DFT results

[DD-r2SCAN + one-dimensional multiphonon theory with HSE06 coupling] monoclinic HfO₂, vacant hafnium site, net magnetization 1 μB (q = -1), 0 μB (q = -2), metastable geometry for q = -1 (remark: one charge is never the lowest (negative U); the host also self-traps holes; from an extrapolated curve; near or past the s-wave limit, so it only shows fast capture; depends on where the coupling is taken; such values missed their lab check badly, and real capture can be far faster): direct MPE hole capture cross section at room temperature (initial charge -2) = 1.6e-14 cm²